GW (G0W0@PBEsol) run on TlSe-type TlInSe₂ finished: calculated energy band gap = 1.09 eV; vs experiment: band gap 1.21 eV (single crystal, indirect)